| crystal | space group | case | method | remark | result |
|---|---|---|---|---|---|
| bare W(110) | - | reaction MoF6 → MoF5* + F* at a full inhibitor layer of aniline (bound by aniline → C6H6N* + ½ H2; 2.0 per nm²), 1.48 nm² cell | r2SCAN+rVV10 | not checked against measurements; an unconfirmed saddle | ETS − E(separated reactants) -4.31 eV; Ea from the adsorbed state 0.26 eV; transition-state energy difference between the inhibited and uninhibited surfaces (inhibited − uninhibited, each at its best site) -1.07 eV |
| reaction RuF5* + AlCl2* → RuF4* + AlCl2F* on the Al-terminated RuAl(100) surface | - | - | harmonic transition-state theory on RPBE//rev-vdW-DF2 | - | log10 k_fwd (s⁻¹ per site, unit coverages) at 200 °C 5.6; log10 k_fwd (s⁻¹ per site, unit coverages) at 300 °C 6.9; log10 k_fwd (s⁻¹ per site, unit coverages) at 400 °C 7.8; common logarithm of the rate constant of the back reaction in s⁻¹ per site, at 300 °C and unit coverages -14.2 |
| Mg,Nb-codoped polar orthorhombic ZrO2 (Pca2₁) with 3.12% Mg and 6.25% Nb on the cation sites | - | stress-free, one quasi-random Zr29Nb2MgO64 cell | r2SCAN+rVV10 | not checked against measurements | arithmetic mean of the Voigt and Reuss bulk moduli 202 GPa; modulus of rigidity (Hill average) 106 GPa |
| rutile germanium(IV) oxide | No. 136 | As dopant on a Ge site paired with a F dopant on an O site, in its lowest form at each charge | DD-r2SCAN | not checked against measurements | defect relaxation volume for q = 0 10.2 Å³; biaxial strain coefficient of the formation energy, (001) plane, tensile strain positive, charge state q = 0 -194 meV/%; strain derivative of the defect formation energy under uniaxial tension along [100], charge state 0 -51 meV/% |
| monoclinic HfO2 | P21/c | interstitial Au, charge +2, spin 1/2, about Ci symmetry | HSE06 hybrid DFT | this charge is never the stable one | net unpaired spin on all gold atoms combined 0.45 electrons; net unpaired spin on all hafnium atoms combined -0.02 electrons; net unpaired spin on all oxygen atoms combined 0.57 electrons |
| clean, distorted cubic TaN(100) surface | - | O atom (bonded to H and C, and to Ta of the surface) of intact adsorbed MeOH, coverage 0.65 per nm² | RPBE ΔSCF on r2SCAN+rVV10 geometries | not checked against measurements; the thin slab distorts; the surface is metastable, as it has a lower form; the slab is probably too thin, so it may be 0.4 eV off | core-level O 1s binding-energy shift (relative to O bonded to H and C in gaseous MeOH, after adding the adsorbate-free surface's work function) -1.41 eV |
| hafnium zirconate | No. 7 | interstitial Zn diffusion, an ordered alloy, path: the lowest for long-range travel along one line, charge +2 | DFT (PBEsol) | a rival form or path lies close; not checked against measurements | ΔP_min, lowest principal value of the transition-state elastic dipole tensor less the orientational average of the ground-state one (P > 0 for expansion) -7.8 eV; middle eigenvalue of ΔP = P_saddle − ⟨P_ground state⟩, with ⟨ ⟩ the average over orientations (positive for lattice expansion) 4.6 eV; ΔP_max, largest principal elastic dipole of the transition state after subtracting the orientation-averaged ground-state dipole (positive for dilatation of the crystal) 8.3 eV |
| vitreous Al2SiO5 | - | reaction Al-O + H2O → Al-OH + H-O of one molecule with one Al-O bond, at one 1.92 Å bond picked for a low transition state, with the attacked Al bonded to 5 O, and the leaving O to 3 Al at angles of 124° and 127° to the bond | rev-vdW-DF2 on r2SCAN+rVV10 geometries | barely checked against measurements; a learned potential made the glass; probably about 0.2 eV too low, to judge by coupled cluster on molecules; the search is unsure in glasses with a metal; a higher saddle may lie on the way | reaction barrier measured from the free molecule and the empty glass -0.96 eV; barrier height from the molecule's lowest-energy configuration adjacent to the bond 0.64 eV |
| 4H-carborundum | - | Ag dopant on a Si site, on the hexagonal site of Si, net spin 3 μB at charge 0 and 2 μB at charge -1 | HISS | the spin is unsure; such values missed their lab check | emission linewidth at 0 K for electron capture by the 0 charge state 0.34 eV; spectral width of the emission at T = 0 K (h⁺ capture, initial q = -1) 0.34 eV |
| clean Si(100)-p(2×2) with buckled dimers | - | one impact of a neutral 25 eV Ar atom, incident along the normal, on a line that passes 1.79 Å from Si at the top and 0.84 Å from Si 1.4 Å below the top, slab at 0 K, depths below the host's highest atom, negative above it | r2SCAN molecular dynamics | one trajectory, not a mean | r(projectile–nearest atom) at t = 1.2 fs 3.77 Å; r(projectile–nearest atom) at t = 7.1 fs 3.21 Å; r(projectile–nearest atom) at t = 13 fs 2.71 Å; r(projectile–nearest atom) at t = 19.1 fs 2.30 Å; r(projectile–nearest atom) at t = 25.4 fs 2.08 Å; r(projectile–nearest atom) at t = 32.3 fs 1.87 Å |
| gas-phase reaction Mo(tBu)F5 → MoF5 + tBu | - | - | a collision-limit estimate on CCSD(T)//PBE0-D3(BJ) | not checked against measurements | log10 of an upper bound on the high-pressure rate constant in s⁻¹ at 200 °C 7.9; log10 of an upper bound on the high-pressure rate constant in s⁻¹ at 300 °C 10.1; log10 of an upper bound on the high-pressure rate constant in s⁻¹ at 400 °C 11.6 |
| magnesium-doped GaAs (F-43m) with a dopant concentration of 6.9×10²⁰ atoms/cm³ (3.12% of the gallium replaced) | - | periodic array of neutral dopants, at the undoped r2SCAN lattice, no spin-orbit coupling | r2SCAN meta-GGA | not checked against measurements | depth of the Fermi level below the VBM 0.211 eV; E_CBM − EF 1.156 eV |
| wz-ZnO with Si and compensating vacancies on 2.08% and 2.08% of the cation lattice sites, respectively | - | stress-free, one quasi-random Zn46SiO48 cell | r2SCAN+rVV10 | - | volume per cation site 23.32 Å³; c-to-a ratio 1.608; ⟨u⟩ 0.3799 |
| monoclinic (P21/c) ZrO2 with N on 3.12% of the anion sites and F on 3.12% of the anion sites | - | stress-free, Zr32O60N2F2 cell | r2SCAN meta-GGA | - | orientationally averaged static dielectric constant, clamped cell 19.9; lowest principal low-frequency permittivity at constant strain, electronic plus ionic 16.8; intermediate principal static dielectric constant at constant strain 21.0; greatest principal value of the static relative permittivity tensor at zero strain change 21.9 |
| 7 at.% F-doped silica glass (SiOF) modeled as Si36F8O68 | - | one Cl2 molecule, at one cell's lowest site, centred 2.8 Å from the nearest atom of the undisturbed glass, closest contact Cl to O 2.82 Å, at rest | r2SCAN+rVV10 | the glass is a bond-switching model | guest harm. vib. freq. (highest, glass fixed) 550 cm-1; 2nd largest harmonic wavenumber of the guest species with the host immobilized 120 cm-1; harmonic wavenumber ν̃ of the 3rd highest guest mode in a rigid glass matrix 90 cm-1; harmonic vibrational frequency of the guest's 4th highest mode with the glass atoms frozen 80 cm-1; harmonic vibrational frequency of the guest's 5th highest mode with the glass atoms frozen 70 cm-1; harmonic vibrational frequency of the guest's 6th highest mode with the glass atoms frozen 50 cm-1 |
| a stack of monoclinic HfO2(010) between TiN(001) electrodes with 7.5 more O per nm² | - | interface 2 | HSE06 hybrid DFT | one small model of the interface; this method failed its lab check | electron barrier height ΦB,n at the electrode/oxide interface 2.23 eV |
| surface reaction Ni(CH3CH(CH3)NCHCNCH(CH3)CH3)(ads) → Ni(ads) + CH3CH(CH3)NCHCNCH(CH3)CH3(ads) on NiSi2(111) (Si termination) | - | - | harmonic transition-state theory on r2SCAN+rVV10//rev-vdW-DF2 | the same calculation in rev-vdW-DF2 missed its lab check on barriers; no saddle, as the path falls straight to the products | base-10 logarithm of the forward reaction rate constant in s⁻¹ at 200 °C 7.5; base-10 logarithm of the forward reaction rate constant in s⁻¹ at 300 °C 8.3; base-10 logarithm of the forward reaction rate constant in s⁻¹ at 400 °C 8.8; common logarithm of the rate constant of the back reaction in s⁻¹ per site, at 300 °C and unit coverages 5.3 |
| H_i defect in amorphous In-Ga-Zn oxide, cation ratio In:Ga:Zn = 2:1:2 | - | mean over O sites bonded to 1 Ga + 3 Zn | r2SCAN meta-GGA | a learned potential made the glass; not checked against measurements | ΔE_site relative to the average oxygen site (charge +1) 0.04 eV |
| single Mo adatom on a free-standing pristine GaS monolayer | - | - | HSE06+rVV10 on r2SCAN+rVV10 geometries | not checked against measurements; the top is a crossing of two electronic states; the highest hop lies on one face, not in the crossing; assumes that the spin changes freely | energy barrier for passing through the monolayer from its lowest-energy site 2.39 eV |
| amorphous SiO2 with 4.1 OH groups per square nanometer | - | reaction O-SiPh(OMe)2* + H2O → O-SiPh(OH)(OMe)* + MeOH (co-reactant's ligand exchange; following O-H* + SiPh(OMe)3 → O-SiPh(OMe)2* + MeOH; the grafted Si is bonded to one O of the surface), 1.45 nm² cell | rev-vdW-DF2//r2SCAN+rVV10 | not checked against measurements; one patch of a glass that a learned potential made | energy of adsorption before reaction, with negative values for bound states -0.57 eV; energy change on going from the separated reactants to the separated products 0.22 eV; reaction energy for the lowest-energy site found, between separated reactants and separated products 0.08 eV; ΔE_rxn from the separated reactants to the adsorbed products, prior to desorption -0.06 eV; energy of desorption of the gaseous product 0.28 eV |
| aqueous cleavage of the Ti-N bond of Ti(NH2)3-NHTi(NH2)3 (a cluster model of a nitrogen-rich nitride of Ti) by H2O2 (keeping its O-O bond) | - | 3 further explicit waters, etchant at 1 mol/L, an alternative to the lowest path found, a path on which the metal first binds the new group | LC-ωPBE-D3(BJ)/SMD//B3LYP-D4 | this method missed its lab check; the metal has fewer neighbors than in many solids, so may react far more easily than its film; the metal may hold too few waters; ωB97M-V's barriers on metals are below measured ones; forms with a further bridge, which can be much lower, were left out | free energy of activation ΔG_act (25 °C, max. rise from reactants or any prior minimum) 54.1 kJ/mol |
| low-density amorphous InGaZnO4 (5.24 g/cm³) | - | O vacancy (charge +1; the missing O was bonded to 2 In and 1 Zn; nearest metals Zn at 1.9 Å, In at 2.3 Å, In at 2.5 Å, Ga at 3.1 Å and Ga at 3.8 Å) | LAK on r2SCAN geometries | not checked against measurements; a learned potential made the glass; this form is never the stable one in HSE06 | root-mean-square width of the entire electron spin resonance spectrum arising from indium, gallium and hydrogen hyperfine interactions 32.3 mT; RMS field spread σB of the whole In, Ga and H EPR hyperfine pattern about its center of gravity (largest single-nucleus contribution excluded) 16.9 mT; normalized participation ratio of the spin density (~170-atom cell) 0.039 |
| CHCNH2 adsorbate on the Ni/Si-terminated NiSi(111) facet | - | - | rev-vdW-DF2 | - | minimum adsorbate–surface C–Si distance 1.93 Å; internal C-H bond length of the adsorbate 1.10 Å; C–C bond distance in the adsorbate 1.45 Å; internal C-N bond length of the adsorbate 1.33 Å; internal N-H bond length of the adsorbate 1.02 Å |
| one Al atom on free-standing monolayer 1H-TaS2 with one Ta vacancy | - | at its deepest site | rev-vdW-DF2 | - | absolute out-of-plane displacement from the sheet mid-plane 0.42 Å; Bader effective charge of Al, positive for electron loss 2.20 e; Hirshfeld-partitioned spin magnetization on Al 0.00 μB; total magnetisation 0 μB; nearest-neighbour Al–S distance 2.31 Å; nearest-neighbour Al–Ta distance 3.19 Å |